Calculated properties

compound	symmetry	theory	effective mass of electrons [m_e]
Al5P2Sb3	I-4m2	DFT-r2SCAN	0.25
CsTlK2S2	Pmn2_1	optB88-vdW	0.71
Ba2CdSb2	Cmc2_1	DFT (LDA)	0.11
K7LiO4	P-43m	DFT-r2SCAN	0.43